First-principles data

Calculations on H$_2$ at the clean hexagonal La$_2$O$_3$(0001) surface (0.83 intact molecules per nm²) with ωB97M-V//r²SCAN+rVV10 yield an E$_{ad}$ (negative values indicate attraction to the surface) of -0.11 eV.

Calculations on H$_2$ adsorbed on Ir(211) with an F precoverage of 14.6 nm⁻² (A = 1.09 nm²) with RPBE//rev-vdW-DF2 (remark: the same calculation in rev-vdW-DF2 missed its lab check on clean surfaces; the layer has a lower arrangement that the search missed) yield an adsorption energy, with more negative values meaning stronger binding of 0.01 eV.

With optB88-vdW//rev-vdW-DF2, we obtain for SiH4 adsorbed on Ru(0001) precovered with 5.9 Cl per nm² (1.02 nm² cell) (remark: the same calculation in rev-vdW-DF2 missed its lab check on clean surfaces; a pose with a barely broken bond is lower; an adsorbed state may be short-lived; only a state on top of the layer, and a chemisorbed one may have been missed; it may split as it lands) an adsorption energy, with more negative values meaning stronger binding of -0.29 eV.

Calculations on Si$_2$H$_6$ on the Si-terminated CoSi$_2$(111) surface bearing 3.4 acetylacetonate ligands per nm² (1.49 nm² cell, acac: acetylacetonate) with rev-vdW-DF2 (remark: this method missed its lab check on clean surfaces; the layer has a lower arrangement that the search missed) yield an adsorption energy, with more negative values meaning stronger binding of -0.27 eV.

With rev-vdW-DF2//r²SCAN+rVV10, we obtain for hexafluoroacetylacetone (enol) adsorbed on Si(110), with one H on each top Si atom (0.80 intact molecules per nm²) (remark: not checked against measurements; at best metastable, as a reacted form is lower in r2SCAN+rVV10) an E$_{ad}$ (negative values indicate attraction to the surface) of -0.41 eV.

With r²SCAN+rVV10//rev-vdW-DF2, we obtain for atomic F adsorbed on Si-terminated IrSi(011) (axes b < a < c) precovered with 5.1 Cl per nm² (1.57 nm² cell) (remark: the same calculation in rev-vdW-DF2 missed its lab check on clean surfaces) an adsorption energy, with more negative values meaning stronger binding of -4.58 eV and a change in adsorption energy relative to the clean surface (positive = weaker binding) of 0.91 eV.

Calculations on Ti(CH$_3$)Cl$_3$ on the Si-terminated (111) facet of TiSi$_2$ (C54 structure) after preadsorption of 3.7 N(CH$_3$)$_2$ per nm² (A = 1.36 nm²) with RPBE//rev-vdW-DF2 (remark: the same calculation in rev-vdW-DF2 missed its lab check on clean surfaces) yield an adsorption energy, with more negative values meaning stronger binding of 0.06 eV.

Calculations on H$_2$O$_2$ on Cp-precovered Rh(111) (1.9 Cp/nm²) (A = 1.57 nm²) with optB88-vdW//rev-vdW-DF2 (remark: the same calculation in rev-vdW-DF2 missed its lab check on clean surfaces) yield an adsorption energy, with more negative values meaning stronger binding of -0.76 eV.

With r²SCAN+rVV10 in VASP, we obtain for CO$_2$ on the bare copper (100) surface (0.99 intact molecules per nm²) (remark: this method missed its lab check) an E$_{ad}$ (negative values indicate attraction to the surface) of -0.23 eV.

With ωB97M-V//r²SCAN+rVV10, we obtain for WF$_6$ on GaN(10$\bar{1}$0) capped by one F per surface Ga and one H per surface N (1.01 intact molecules per nm²) (remark: not checked against measurements) an E$_{ad}$ (negative values indicate attraction to the surface) of -0.47 eV.

Calculations on AlH2(hfac) adsorbed on Al/Cu-terminated θ-CuAl2(101) (hfac: hexafluoroacetylacetonate) with RPBE//rev-vdW-DF2 (remark: the same calculation in rev-vdW-DF2 missed its lab check) yield an adsorption energy, with more negative values meaning stronger binding of -0.30 eV and a formation energy E$_f$ with respect to solid aluminum and gaseous H$_2$O, CH$_4$, HF and H$_2$ of 10.20 eV.

Calculations on adsorbed SiH$_3$N(CH$_3$)$_2$ on tetragonal MoSi$_2$(112) (Si termination, 19.4 Mo/nm² preadsorbed) (A = 1.24 nm²) with rev-vdW-DF2 (remark: this method missed its lab check on clean surfaces; the surface itself rearranges; the layer rearranges into a lower form than its reference; an adsorbed state may be short-lived; it may split as it lands) yield an adsorption energy, with more negative values meaning stronger binding of -3.75 eV.

With RPBE//rev-vdW-DF2, we obtain for SiH$_3$N(CH$_3$)$_2$ adsorbate on delta-Ni$_2$Si(100) indexed with b < a < c, Ni termination, precovered with CO at 5.7 nm⁻² (A = 1.05 nm²) (remark: the same calculation in rev-vdW-DF2 missed its lab check on clean surfaces; the layer rearranges into a higher form than its reference, and a lower one may exist; an adsorbed state may be short-lived; it may split as it lands) an adsorption energy, with more negative values meaning stronger binding of -0.42 eV and a change in adsorption energy relative to the clean surface (positive = weaker binding) of 0.73 eV.

With RPBE-D3//r²SCAN+rVV10, we obtain for N2O adsorbed on bare bixbyite Y2O3(111) (coverage 0.52 per nm², intact) an E$_{ad}$ (negative values indicate attraction to the surface) of -0.38 eV.

Calculations on HF on Si-terminated Mo$_3$Si(110) with 8.9 F atoms per nm² preadsorbed (A = 1.35 nm²) with rev-vdW-DF2 (remark: this method missed its lab check on clean surfaces; the surface itself rearranges) yield an adsorption energy, with more negative values meaning stronger binding of -0.88 eV.

Calculations on Al(CH$_3$)I$_2$ adsorbed on Al/Cu-terminated η2-CuAl(001) (axes b < c < a) with RPBE//rev-vdW-DF2 (remark: the same calculation in rev-vdW-DF2 missed its lab check) yield an adsorption energy, with more negative values meaning stronger binding of -1.29 eV and an E$_{form}$ using solid Al and CH$_4$, HI and H$_2$ gases as references of -2.52 eV.

Calculations on HNMe2 adsorbed on bare β-Si3N4(10-10) (coverage 0.76 per nm², intact) with rev-vdW-DF2//r²SCAN+rVV10 (remark: not checked against measurements; a bond of the surface opens) yield an E$_{ad}$ (negative values indicate attraction to the surface) of -2.64 eV.

With r²SCAN+rVV10//rev-vdW-DF2, we obtain for surface-bound SiH$_2$F$_2$ on (210)-oriented HfSi (silicon termination, axial lengths b < c < a) (remark: the same calculation in rev-vdW-DF2 missed its lab check; some starts fell apart, so it may be short-lived) an adsorption energy, with more negative values meaning stronger binding of -1.51 eV and a formation energy (gas-phase references: HF, SiH$_4$, H$_2$) of -4.12 eV.

With r²SCAN+rVV10//rev-vdW-DF2, we obtain for H$_2$* on Al/Ir-terminated IrAl(110) precovered with 8.8 Cl*/nm² (A = 1.02 nm²) (remark: the same calculation in rev-vdW-DF2 missed its lab check on clean surfaces) an adsorption energy, with more negative values meaning stronger binding of -0.04 eV.

Calculations on HBr adsorbed at the bare (110) facet of GaSb (0.63 intact molecules per nm²) with rev-vdW-DF2//r²SCAN+rVV10 (remark: the same calculation in r2SCAN+rVV10 missed its lab check; at best metastable, as a reacted form is lower in r2SCAN+rVV10) yield an E$_{ad}$ (negative values indicate attraction to the surface) of -0.28 eV.

With r²SCAN+rVV10//rev-vdW-DF2, we obtain for SiH$_3$N(CH$_3$)$_2$* on Ni/Si-terminated NiSi(111) with 1.9 EtCp/nm² (A = 1.54 nm²) (remark: the same calculation in rev-vdW-DF2 missed its lab check on clean surfaces) an adsorption energy, with more negative values meaning stronger binding of -0.89 eV.

With RPBE//rev-vdW-DF2, we obtain for adsorbed SiCl$_4$ on tetragonal WSi$_2$(112) (Si termination, 8.0 Cl/nm² preadsorbed) (A = 1.24 nm²) (remark: the same calculation in rev-vdW-DF2 missed its lab check on clean surfaces; the surface itself rearranges; the layer has a lower arrangement that the search missed; may include a further rebuilding of the surface) an adsorption energy, with more negative values meaning stronger binding of 0.20 eV and a change in adsorption energy relative to the clean surface (positive = weaker binding) of -0.03 eV.

With optB88-vdW//rev-vdW-DF2, we obtain for cyclo[CH2CH2CH2CH2CH2] adsorbed on Al/Ru-terminated RuAl(110) (remark: the same calculation in rev-vdW-DF2 missed its lab check) an adsorption energy, with more negative values meaning stronger binding of -0.79 eV and a ΔE$_f$ [CH$_4$(g)/H$_2$(g) reference] of 2.69 eV.

With ωB97M-V//r²SCAN+rVV10, we obtain for adsorption structure of MoO$_2$Cl$_2$ on bare, non-hydroxylated m-ZrO$_2$(001) (0.93 intact molecules per nm²) (remark: not checked against measurements; partly dissociated, with a bond stretched by over 18%; the surface is metastable, as it has a lower form; at best metastable, as a reacted form is lower in r2SCAN+rVV10; a bond of the surface opens) an E$_{ad}$ (negative values indicate attraction to the surface) of -3.45 eV.